{"compound": "CuAl2O4", "space_group": "I41/amd", "system": "Si substituting for Al, 1 in 8", "method": "r²SCAN", "energy of substitution [eV]": 0.36}
{"compound": "MgZrZn₂(110)", "space_group": "P4/mmm", "system": "8.7 Å thick", "method": "HSE", "electronic density of states near the Fermi level (within about 0.2 eV) [states/eV per atom]": 0.487}